Calculated properties

With transition-state theory on optB88-vdW//r2SCAN+rVV10 (no better than guessing on published processes), we obtain for the initial uptake of HfCl4 after the inhibitor hexafluoroacetylacetone (enol) (100 Pa; a layer with a one-molecule gap in each cell wherever it stays) on W(110) (clean) vs. a-SiO₂ (4.1 OH nm⁻²) (precursor supplied at 10 Pa) (remark: r2SCAN+rVV10 missed its lab check on sticking probabilities; first steps on ideal surfaces, not a film's selectivity; one patch of a glass that a learned potential made; the slab has a lower form; this approach missed its lab check on selectivity; uptake on W(110) may be too high) a log10 of the uptake rate on W(110) over that on SiO2 (150 °C) of 0.0, a log10 of the uptake rate on W(110) over that on SiO2 (250 °C) of 0.0 and a log10 of the uptake rate on W(110) over that on SiO2 (350 °C) of -0.4.